Simulation summary

- Ti3MoN2 (Imm2, orthorhombic), neutral point defect B(i), -3% biaxial strain in the (001) plane ({001} in the parent tetragonal cell), 30-atom supercell, referenced to the pure elements: DFT-LDA (remark: doubtful: it includes the strain energy of another functional's geometry) E_form -0.8 eV
- CaPtO3 (Cmcm), neutral Ca-on-Pt antisite, 30-atom cell, from the pure elements: r2SCAN meta-GGA (remark: doubtful: it includes the strain energy of another functional's geometry) E_form -2.7 eV